formula & space group & system & functional & result \\
\hline
Ti7Ga2O6 & C2/m & - & TM & electronic DOS in a window of about ±0.4 eV centered on the Fermi energy 0.421 states/eV per atom \\
orthorhombic Pd₂Co & No. 63 & ++−− spin pattern & GGA-PBEsol & electronic DOS in a window of about ±0.4 eV centered on the Fermi energy 1.600 states/eV per atom; maximum spin magnetic moment on a single atom 1.959 μ_B; total energy relative to the calculation initialised with parallel magnetic moments 192.0 meV per Co atom \\